(11-20) LiN3 surface [No. 166], 8.1 Å slab by HSE -> calculated energy gap 4.98 eV
Co2MnTa [No. 225] by r²SCAN -> atomic volume 13.2 Å³ per atom
Pd4Pt5IrSi5 [No. 5], pair in the far arrangement by GGA-PBEsol -> D(E) averaged from about 0.4 eV below to about 0.4 eV above E_F 0.323 states/eV per atom
(110) CuRh4 surface [No. 87], 4.2 Å slab by HSE (remark: doubtful: it includes the strain energy of another functional's geometry) -> surface formation energy 2.70 J/m^2
AlIn3GaN5 [No. 44] by GGA-PBEsol -> calculated energy gap 0.32 eV
(110) OsLaRa2O6 surface [No. 225], 6.1 Å slab by PBEsol+SOC (remark: not the ground state) -> maximum site-projected spin moment 1.549 Bohr magnetons, maximum on-site orbital magnetic moment (absolute value) 0.072 Bohr magnetons
PbLa2Cl2 [No. 164], Cl_{Pb}⁰, supercell size: 30 atoms by r²SCAN+rVV10 (remark: doubtful: the moment doesn't fit the electron count, so bands are partly filled on this k-mesh) -> net spin magnetic moment per cell 1.17 Bohr magnetons, maximum site-projected spin moment 0.088 Bohr magnetons
BaCa3W2O6F8 [P1] by HSE -> calculated energy gap 5.22 eV
LaCu2P2 [I4/mmm], (100) surface, 3.9 Å film by r²SCAN -> calculated energy gap 0.00 eV
W2Si [No. 140], Sn_{Si}, 1/8 substitution by GGA-PBEsol -> energy of substitution 4.07 eV
MgKCl3 [No. 127], Se_{Cl} (4-fold site), 1/24 substitution by r²SCAN+D3(BJ) -> net spin magnetic moment per cell 1 Bohr magnetons, maximum site-projected spin moment 0.611 Bohr magnetons
CaCu3S3 [R-3], Sr substituting for Ca, 1 in 8 by GGA-PBEsol -> D(E) averaged from about 0.4 eV below to about 0.4 eV above E_F 0.627 states/eV per atom
Al5AsTe2Se2 [No. 71] by HSE -> D(E) averaged from about 0.4 eV below to about 0.4 eV above E_F 0.289 states/eV per atom
Ga2Pt4HfY [No. 187] by HSE -> calculated energy gap 0.00 eV
Sc5As4S [No. 87], P_{As}, 1/16 substitution by PET-OMat-S (machine-learned potential) -> energy of substitution -0.31 eV
Bi2CdCa2 [No. 36], In_{Cd}, 1/6 substitution by r²SCAN -> calculated energy of the lowest unoccupied state relative to the highest occupied state 0.000 eV